Compound, System, Theory, Remark, Energy change of a free molecule on relaxing from its shape in the crystal [kJ/mol]
solid Cu(C7H11N2)2 (C7H11N2 has SMILES CC([NH-])=CC1=NCCC1), "molecular crystal, space group P-1, 2 formula units per primitive cell", rev-vdW-DF2, this method missed its lab check on differences between like compounds; this functional's sublimation energies depend on the pseudopotentials, -7.4